First-principles data

formula  space group  case  method  remark  formation energy [eV]
TiTaPt2Al4  Pmm2  neutral V_Pt (next to 6 Al, 2 Pt, 2 Ta and 2 Ti), 32-atom cell, from the pure elements  HSE06 hybrid DFT  doubtful: it includes the strain energy of another functional's geometry  3.13
BaSr3S4  Cmmm  neutral Ba-on-Sr antisite (site 2 of 2), 48-atom cell, from the pure elements  HSE06 hybrid DFT  doubtful: it includes the strain energy of another functional's geometry  0.03
ZrTa3C4  I4/mmm  neutral V_C (next to 5 Ta and 1 Zr), 40-atom cell, from the pure elements  r²SCAN+D3(BJ)+SOC  doubtful: it includes the strain energy of another functional's geometry  0.79
Hf4Zr4C7N  Cm  neutral V_Hf (site 3 of 4), 48-atom cell, from the pure elements  DFT (PBEsol)  -  9.94